Computed values

anisotropic Eliashberg theory in PBEsol run on LaOs in P63/mmc, No. 194 finished: critical temperature within the anisotropic Migdal–Eliashberg formalism = 0.5 K